According to HSE06 hybrid DFT, Sr2MgH6 in No. 164 has a computed VBM–CBM gap of 3.7 eV.
At the GGA-PBEsol level, CoAg3Cu2 in No. 156 shows a bulk modulus B of 145 GPa.
According to r2SCAN meta-GGA, an In atom occupying a Cd lattice site in CdHg2SeTe2 in No. 5 (sublattice concentration 1/4) has a unit cell dimension a of 7.652 angstrom, a lattice constant b of 4.699 angstrom, a lattice parameter c of 10.44 angstrom, a mean dopant-site bond length (CN = 4) of 2.997 angstrom and an atomic volume change ΔΩ/Ω_0 of -0.934 %.
At the r2SCAN meta-GGA level, Ba substituting for Rb in Rb2LiInF6 in Fm-3m (1 in 8) shows a computed widest band gap in the vicinity of the Fermi level of 6.110 eV and a computed energy of the lowest unoccupied state relative to the highest occupied state of 0.000 eV.
At the GGA-PBEsol level, La3ScO6 in No. 146 shows an effective mass of electrons of 0.79 m_0.
According to EAM (force field), a (001)-oriented surface of PtAu8 in No. 139 (8.1 Å thick) has an E_surf of 1.1 J m⁻².
At the GGA-PBEsol level, a Cu atom occupying an Al lattice site (site 2 of 2) in rhombohedral tetraaluminium tricarbide in No. 166 (sublattice concentration 1/16) (remark: doubtful) shows a total spin magnetic moment of the cell of 0.434 Bohr magnetons and a maximum local spin moment of 0.076 Bohr magnetons.
At the GGA-PBEsol level, V4GaGeC2 in P-6m2 (remark: without LO-TO splitting) shows a top zone-centre optical mode of 711 cm^-1.